According to HSE06, orthorhombic Ti3Co in #71 has a lowest Γ-point phonon frequency excluding acoustic modes (imaginary reported as negative) of 157.9 cm⁻¹. At the PBEsol level, tetragonal TiNi2Al3 in #123 shows a mean atomic volume of 13 Å³/atom. According to OFR2, tetragonal Sc3Pd2Ni in #123 (-3% uniaxial strain along [110], other dimensions held) has a DOS near EF (about ±0.2 eV) of 0.592 states/eV per atom and a longitudinal stress in uniaxial tension (+) or compression (−) of -5.879 GPa. According to MACE-MPA-0 (machine-learned potential), tetragonal CuAg in #141 has a lowest Γ-point phonon frequency excluding acoustic modes (imaginary reported as negative) of 104.9 cm⁻¹. According to optB88-vdW, hexagonal tantalum diarsenide (TaAs2) in #181 has a formation enthalpy of 0.0 eV/atom. According to SevenNet-l3i5 (machine-learned potential), rhombohedral cesium hexabromotungstate(V) (CsWBr6) in #166 (+4.5% biaxial strain in the (0001) plane) (remark: without LO-TO splitting) has a highest phonon wavenumber at q = 0 (without LO–TO splitting) of 208 cm⁻¹. At the PET-MAD-S 1.6 (machine-learned potential) level, cubic LiZrCu4 in #216 (+1.5% shear strain between [110] and [001]) (remark: without LO-TO splitting) shows a highest phonon wavenumber at q = 0 (without LO–TO splitting) of 364 cm⁻¹. According to r2SCAN, In2AlN3 in P-3m1 (-2.4% biaxial strain in the (0001) plane, other dimensions held) has a strain energy of 23.19 meV/atom and an average in-plane normal stress (+ tensile, − compressive) of -14.18 GPa. At the r2SCAN level, Cu2CdSiSe2Te2 in Fmm2 (on the lattice of Cu2ZnSiSe2Te2) shows an average nearest-neighbor distance of 2.414 Å and an average Cd-site bond length (4 nearest neighbors) of 2.699 Å. At the r2SCAN level, orthorhombic NdGeBi in #63 shows a net magnetization of 1.1 μB per atom. At the rVV10 level, monoclinic Zr2PS2 in #12 shows a mean atomic volume of 21 Å³/atom. At the HSE06 level, orthorhombic Sr2AgGa3 in #25 shows a calculated energy gap of 0.0 eV. At the PBEsol level, hexagonal TiCuZn in #194 shows a calculated energy gap of 0.0 eV. According to PBEsol, monoclinic Sc4TiVCo6 in #12 has a net magnetization of 0.2 μB per atom. According to r2SCAN, rhombohedral TiSn3S8 in #166 (remark: doubtful) has an orientationally averaged effective hole mass (harmonic average) of 0.993 m0. At the r2SCAN level, tetragonal ordered AlP0.4As0.6 in #119 (at 1.5 GPa) (remark: without LO-TO splitting) shows a highest phonon wavenumber at q = 0 (without LO–TO splitting) of 459 cm⁻¹.